Computed values

tetragonal CuPdO2 (I4_122, no. 98), temperature: 400 / r2SCAN+U / share of the heat-carrying phonons' scattering that is by four-phonon collisions at 400 K by the Boltzmann equation in r2SCAN+U 13.8 % / free path beyond which half of the heat is carried at 400 K by the Boltzmann equation in r2SCAN+U 113.6 nm